First-principles data

r²SCAN run on interstitial H at the coincidence interface of tetragonal MoSi2(110) with Ru(0001), most stable site, one solute atom per 1.24 nm², matched at 7:19 surface cells, rotated by 4.2°, Ru strained by 1.6% and 1.3% (remark: an idealized interface, with no sites tried inside the Ru) finished: shortest H-Ru distance from the solute = 1.78 Å, shortest H-Mo distance from the solute = 2.01 Å, shortest H-Si distance from the solute = 2.36 Å, Bader charge of the H solute = -0.28 e, Voronoi volume of the H solute = 8.6 Å³
r²SCAN run on hydrogen at the (11-21)[1-100] symmetric tilt grain boundary in hcp ruthenium, ground-state solute position, one solute per 0.84 nm² of boundary finished: shortest H-Ru distance from the solute = 1.86 Å, Bader charge of the H solute = -0.22 e, Voronoi volume of the H solute = 7.4 Å³
r²SCAN run on H at the Ru(0001)/TiN(111) coincidence interface with N-terminated TiN, most favorable segregation site, 1 solute per 1.01 nm², supercell with 16:13 surface cells, rotation angle 13.9°, in-plane strains in TiN of 0.3% and 0.3% (remark: an idealized interface, with no sites tried inside the TiN) finished: shortest H-Ru distance from the solute = 1.86 Å, Bader charge of the H solute = -0.20 e, Voronoi volume of the H solute = 7.4 Å³
r²SCAN run on H at the Ru(0001)/N-terminated WC-type TaN(0001) coincidence interface, most favorable segregation site, 1 solute per 1.01 nm², supercell with 16:13 surface cells, rotation angle 13.9°, in-plane strains in TaN of 2.2% and 2.2% (remark: an idealized interface, with no sites tried inside the TaN) finished: shortest H-Ru distance from the solute = 1.86 Å, Bader charge of the H solute = -0.19 e, Voronoi volume of the H solute = 7.4 Å³